Calculated properties

formula; symmetry; case; theory; remark; result; observed
IrThSi3(1 0 0) slab; I4mm; 6.4 Å film; r2SCAN; -; theoretical electronic band gap 0.0 eV; bulk IrThSi3 (tI10, I4mm): band gap = 0 eV (a metal, no gap)
CoZrGe; Pnma; -; r²SCAN+rVV10; -; formation enthalpy -0.7 eV per atom; -
TlNa2PO4; I-42m; -; HSE06; -; "theoretical largest energy gap near the Fermi level 4.823 eV; theoretical ε(lowest unoccupied) − ε(highest occupied) 4.823 eV"; -
CdAg2GeSeTe3; Cm; -; HSE06; -; "lattice parameter along the a axis 8.772 Å; length of lattice vector b 8.897 Å; cell length c 7.656 Å; D_calc 5.798 g/cc; mean nearest-neighbour (NN) spacing 2.583 Å; conventional unit cell angle β 124.2 °"; -
Mg6Sc6ZrTi2; Fmmm; -; r2SCAN; -; "D_calc 2.963 g/cc; mean nearest-neighbour (NN) spacing 3.065 Å; lattice parameter along the a axis 4.528 Å; length of lattice vector b 13.63 Å; cell length c 21.88 Å; Zr–neighbour distance averaged over the 12 closest atoms 3.151 Å"; -
Ba2NH; P-3m1; -; r2SCAN; -; theoretical electronic band gap 1.8 eV; -
Al4PtSi; P4/mmm; Si-site Bi, 1 in 4; BLYP; -; N(E) within ~0.4 eV of EF 0.309 states/eV per atom; -
Cd4HgSeTe4; Cm; -; PBEsol; -; "arithmetic mean of the Voigt and Reuss shear moduli 14.34 GPa; E_Hill 38.72 GPa; Hill-averaged Poisson ratio 0.350; aggregate compressional wave velocity VP 3.155 km s⁻¹; polycrystalline transverse sound velocity 1.514 km s⁻¹"; -
MgCN2(1 1 0) slab; I-42d; 6.3 Å film; MS1; doubtful: it includes the strain energy of another functional's geometry; E_surf 0.4 J/m2; -
Al12Sr; C2/m; Al-site Zn (site 3 of 3), 1 in 24; r²SCAN+SOC; -; N(E) within ~0.4 eV of EF 0.387 states/eV per atom; -
Mg2Ir5B2Ge; P4/mbm; C substituting for B, 1 in 8; PBEsol; -; N(E) within ~0.4 eV of EF 0.182 states/eV per atom; -
Sn3Ge4Si5; Cm; neutral Ge vacancy (site 3 of 4), 24-atom cell, from the pure elements; HSE06; doubtful: it includes the strain energy of another functional's geometry; energy of formation 2.1 eV; -
Zn2Cd3SSe4; Cm; neutral Se vacancy (next to 3 Cd and 1 Zn), 30-atom cell; DD-PBE0; -; "theoretical largest energy gap near the Fermi level 1.696 eV; theoretical ε(lowest unoccupied) − ε(highest occupied) 1.696 eV"; -
NpH3; P-3m1; Np-site Sr, 1 in 12; PBEsol; -; ΔE_sub -0.7 eV; -
Mo3Se3I; R-3; neutral Mo interstitial, 28-atom cell; OFR2; doubtful: the average over energy may be far from the value at the Fermi level itself, and can even change the other way; N(E) within ~0.4 eV of EF 0.355 states/eV per atom; -
HfZr2TiN4; P4mm; Mo substituting for Zr (site 1 of 2), 1 in 8; r2SCAN; -; "lattice parameter along the a axis 3.172 Å; cell length c 8.954 Å; mean dopant–neighbour distance over the 6 closest atoms 2.259 Å; per-atom volume change ΔV/V0 -1.154 %"; -
AgIr3Sc4; R-3m; -; r2SCAN; -; formation enthalpy -0.9 eV per atom; -
AlIrTaLi; F-43m; neutral Ta vacancy, 32-atom cell, from the pure elements; PET-OMat-S (machine-learned potential); -; energy of formation 2.0 eV; -
Sn2STe; Pmc21; (010) surface, 9.2 Å film; HSE06; -; "mean nearest-neighbour (NN) spacing 2.692 Å; distance between the top and bottom atomic planes of the slab 7.764 Å; shortest interatomic distance 2.548 Å"; -
ScOCl; Pmmn; -; rVV10; -; formation enthalpy -3.2 eV per atom; formation enthalpy = -957.3 kJ/mol (298 K)
Pd6La2P(0001) slab; R-3m; 22.6 Å film; HSE06; doubtful: it includes the strain energy of another functional's geometry; E_surf 0.9 J/m2; -
Al3Ru6WTi2; P-3m1; -; TPSS; -; N(E) within ~0.4 eV of EF 0.512 states/eV per atom; -
VZr2Te4; C2/m; -; PBEsol; -; "N(E) within ~0.2 eV of EF 0.490 states/eV per atom; spin polarization near the Fermi level 21.98 %; largest atomic spin magnetic moment 1.961 Bohr magnetons"; -
Al3Pt2Y; P-3m1; Al-site Zn, 1 in 27; r2SCAN; -; "lattice parameter along the a axis 5.366 Å; cell length c 4.189 Å; mean dopant–neighbour distance over the 8 closest atoms 2.644 Å; per-atom volume change ΔV/V0 -0.147 %"; -
MnK2Cl4Br2(1 0 1) slab; I4/mmm; 11.3 Å film; r2SCAN; -; electron affinity χ 5.7 eV; -
Ba5Sb3; P6_3/mcm; neutral Sb vacancy, 32-atom cell; vdW-DF2; -; N(E) within ~0.4 eV of EF 0.567 states/eV per atom; -
W2S3Te; P2/m; 2D form, 2 layers; HISS; -; theoretical electronic band gap 1.9 eV; -
β-AlAgO2; -; Al-site Nb, 1 in 8; WC; doubtful: it includes the strain energy of another functional's geometry; ΔE_sub 1.5 eV; -
ScAu2Al; Fm-3m; (110) surface, 11.5 Å film; r²SCAN+D3(BJ); -; vacuum work function 4.0 eV; -
InPt2Pu2; P4/mbm; -; r²SCAN+SOC; not the ground state; "N(E) within ~0.2 eV of EF 1.184 states/eV per atom; largest atomic spin magnetic moment 4.819 Bohr magnetons; maximum on-site orbital magnetic moment (absolute value) 1.603 Bohr magnetons"; -
Hf5Ta2C7; C2/m; neutral C vacancy (site 4 of 4), 42-atom cell; r²SCAN+rVV10; -; N(E) within ~0.4 eV of EF 0.212 states/eV per atom; -
Al4BN4P; Cm; -; PBEsol; -; formation enthalpy -0.9 eV per atom; -